DFT results

| formula | symmetry | case | theory | remark | result |
|---|---|---|---|---|---|
| Zr3MoRh2 | P4/mmm, no. 123 | neutral vacant molybdenum site, 24-atom simulation cell | MS-PBEl | - | density of states within about 0.4 eV of the Fermi level 0.746 states/eV per atom |
| Pt4S4SeTe3 | Cm, no. 8 | substitutional arsenic on the sulfur site (site 1 of 3), 1 of 12 replaced | DFT (PBEsol) | - | substitution energy -0.01 eV |
| InGa2Al3P6 | P3m1, no. 156 | neutral gallium-on-phosphorus antisite (next to 4 Ga), 48-atom simulation cell | WC | - | calculated gap between filled and empty levels 0.000 eV |
| Ta3TeI7 | P63mc, no. 186 | nanosheet, 2 monolayers | r2SCAN+D3(BJ) | doubtful | electron affinity 5.20 eV |
| FePtNi2 | I4/mmm, no. 139 | neutral platinum-on-nickel antisite (site 2 of 2), 48-atom simulation cell | DFT (r2SCAN) | - | mean outward shift of the defect site's first shell of neighbours 0.049 Å; largest shift of a host atom 0.073 Å |
| Y3Sc3In2N8 | Pm, no. 6 | substitutional mercury on the indium site (site 1 of 2), 1 of 4 replaced | HSE12 | doubtful: the moment doesn't fit the electron count, so bands are partly filled on this k-mesh | calculated widest gap near the Fermi level 1.392 eV; calculated gap between filled and empty levels 0.000 eV; net spin moment of the cell 0.500 μB; largest spin moment on one atom 0.075 μB |
| IrRhNi2 | I-4m2, no. 119 | - | HISS+SOC | - | calculated band gap 0.00 eV |
| Hf3Zr3CN3 | Cm | Ta substituting for Hf (next to 3 N), 1 in 9 | MACE-MPA-0 (machine-learned potential) | - | substitution energy 0.82 eV |
| CsLiCu2Br4 | I222 | - | DFT-LDA | doubtful: it includes the strain energy of another functional's geometry | energy of formation -1.11 eV/atom |
| MnIn2SnO6 | R-3, no. 148 | neutral interstitial fluorine, 30-atom host supercell, chemical potentials taken from the elemental phases | hybrid DFT (HSE06) | not the ground state; doubtful: it includes the strain energy of another functional's geometry | defect formation energy -2.18 eV |
| SrNiGe2 | R-3m | (11-20) surface, 8.0 Å film | r2SCAN+rVV10 | - | density of states within about 0.2 eV of the Fermi level 0.567 states/eV per atom |
| Sc3Sb2Te | C2/m, no. 12 | - | hybrid DFT (HSE06) | - | density of states within about 0.2 eV of the Fermi level 0.306 states/eV per atom |